Calculated properties

1. Rh4P4SeS3 in R3: HSE median optical excitation energy 4.687 eV, mixing energy relative to RhPSe and RhPS in the P213 structure 11.50 meV atom⁻¹
2. Co4Hf3Si6Zr3 in Amm2, Fe at the Co position (site 2 of 2), 1/12 substitution: r²SCAN+rVV10 electronic density of states near the Fermi level (within about 0.4 eV) 0.700 states/eV per atom
3. As2SiSr(110) in I-42d, 12.6 Å thick layer: HSE ionization potential (IP) 4.43 eV
4. Ta6Ir5Ru3Al2 in I4mm: TM (remark: doubtful: the cell and its end members may not have kept one structure) mixing energy relative to Ta3Ru4Al and Ta3Ir4Al in the P4/mmm structure 36.15 meV atom⁻¹
5. Br5Cs2NbS in I4mm: r²SCAN length of lattice vector a 7.567 angstrom, c lattice constant 11.07 angstrom
6. Mo4Ta5(110) in I4/mmm, 6.8 Å thick layer: r²SCAN+SOC electronic density of states near the Fermi level (within about 0.2 eV) 0.873 states/eV per atom
7. kesterite CZTSe, P at the Sn position, 1/4 substitution: r²SCAN length of lattice vector a 5.685 angstrom, c lattice constant 11.27 angstrom, mean dopant–neighbour distance over the 4 closest atoms 2.437 angstrom, per-atom volume change ΔV/V_0 -1.526 %
8. Ge2Pt3SiTi3(100) in Imm2, 8.3 Å thick layer: GGA-PBEsol conduction band minimum below the vacuum level 4.21 eV
9. CrPd5P in P4/mmm, neutral P vacancy, 28-atom cell: HSE electronic density of states near the Fermi level (within about 0.4 eV) 0.325 states/eV per atom, spin polarisation near the Fermi level 9.32 %, net spin magnetization integrated over the cell 14.3 μ_B, largest atomic spin magnetic moment 3.597 μ_B
10. Cl6Cu2Mo in R3: rVV10 electronic density of states near the Fermi level (within about 0.2 eV) 0.545 states/eV per atom, spin polarisation near the Fermi level 99.98 %, G_Hill 6.50 GPa, isotropic Young's modulus in the Voigt–Reuss–Hill (VRH) scheme 17.87 GPa, C11 41.13 GPa, C12 29.37 GPa
11. La8Sb5Te in I-4, neutral vacancy on the Sb sublattice (site 1 of 2), 28-site supercell: DFT-LDA electronic density of states near the Fermi level (within about 0.4 eV) 1.069 states/eV per atom
12. C3Hf2NTa2 in Pmmm, neutral N-on-C antisite (next to 2 Hf and 4 Ta), vs. pure elements, 32 atoms/cell: HSE (remark: doubtful: it includes the strain energy of another functional's geometry) formation energy -0.46 eV